Cd₃₁CmPTe₂₃S₈ (Cm) was studied in r2SCAN+rVV10 (remark: the magnetic order is undecided), where its maximum local magnetic moment equals 6.70 μB, its magnetization equals 0.04 T and its energy gain of the FM state over the most stable alternative spin configuration equals 0.0 meV per magnetic atom.
Y₃NiSi₃ (C2/m) was studied in r²SCAN (remark: the magnetic order is undecided), where its maximum local magnetic moment equals 0.11 μB, its magnetization equals 0.05 T and its absolute value of the spin polarization at EF equals 23 %.
MgVO₂ (R-3m) was studied in r²SCAN, where its maximum local magnetic moment equals 2.09 μB, its magnetization equals 0.00 T and its energy gain of the FM state over the most stable alternative spin configuration equals -343 meV per magnetic atom.
Within r2SCAN+rVV10, NbS2 (P-62c) (remark: the magnetic order is undecided) is found to have a maximum local magnetic moment of 0.46 μB, a magnetization of 0.16 T, an absolute value of the spin polarization at EF of 76 % and an energy gain of the FM state over the most stable alternative spin configuration of 0.0 meV per magnetic atom.
Within r²SCAN, CsBaSr₂Ge₄ (Cmm2) (remark: the magnetic order is undecided) is found to have a maximum local magnetic moment of 0.03 μB, a magnetization of 0.01 T and an absolute value of the spin polarization at EF of 6 %.
Cr₂RhO₆ (P4₂/mnm) was studied in r²SCAN, where its maximum local magnetic moment equals 1.79 μB, its magnetization equals 0.40 T, its absolute value of the spin polarization at EF equals 100 % and its energy gain of the FM state over the most stable alternative spin configuration equals 90 meV per magnetic atom.
CrMnSi₂ (P2₁) was studied in BEEF-vdW, where its maximum local magnetic moment equals 1.42 μB, its magnetization equals 0.57 T, its absolute value of the spin polarization at EF equals 11 % and its energy gain of the FM state over the most stable alternative spin configuration equals 13 meV per magnetic atom.
Within r2SCAN0, PtAl7F24 (P-1) (remark: the magnetic order is undecided) is found to have a maximum local magnetic moment of 0.59 μB, a magnetization of 0.03 T and an energy gain of the FM state over the most stable alternative spin configuration of 0.0 meV per magnetic atom.
Within r²SCAN, GdCo₂AsN (Cmcm) (remark: the magnetic order is undecided) is found to have a maximum local magnetic moment of 6.92 μB, a magnetization of 0.00 T, an absolute value of the spin polarization at EF of 0.00 % and an energy gain of the FM state over the most stable alternative spin configuration of -32 meV per magnetic atom.
CsSr₃Cu₁₁AuO₁₆ (C2/m) was studied in HSE (remark: the magnetic order is undecided), where its maximum local magnetic moment equals 0.70 μB, its magnetization equals 0.00 T and its energy gain of the FM state over the most stable alternative spin configuration equals -80 meV per magnetic atom.
Within r2SCAN+U+rVV10, Cs₂Ni₅Al₂O₆(AsO₄)₂ (P-1) (remark: the magnetic order is undecided) is found to have a maximum local magnetic moment of 1.66 μB, a magnetization of 0.07 T and an energy gain of the FM state over the most stable alternative spin configuration of -51.1 meV per magnetic atom.
VS (P2₁/m) was studied in r2SCANh, where its maximum local magnetic moment equals 2.46 μB, its magnetization equals 0.00 T and its energy gain of the FM state over the most stable alternative spin configuration equals -168 meV per magnetic atom.
BaBiMn₃AlO₇ (P31c) was studied in r2SCAN+U, where its maximum local magnetic moment equals 3.99 μB, its magnetization equals 0.00 T and its energy gain of the FM state over the most stable alternative spin configuration equals -73 meV per magnetic atom.
Within r²SCAN, ordered MnCoGe₀.₅Si₀.₅ (P2₁/m) is found to have a maximum local magnetic moment of 3.45 μB, a magnetization of 1.24 T, an absolute value of the spin polarization at EF of 72 % and an energy gain of the FM state over the most stable alternative spin configuration of 33 meV per magnetic atom.
Within r²SCAN, FeCo₇Cu₂Te₂ (P-3m1) (remark: the magnetic order is undecided) is found to have a maximum local magnetic moment of 3.02 μB, a magnetization of 1.10 T, an absolute value of the spin polarization at EF of 63 % and an energy gain of the FM state over the most stable alternative spin configuration of 0.0 meV per magnetic atom.
Bi₂MnO₄ (P4₂/mbc) was studied in r2SCANh, where its maximum local magnetic moment equals 4.20 μB, its magnetization equals 0.00 T and its energy gain of the FM state over the most stable alternative spin configuration equals -20 meV per magnetic atom.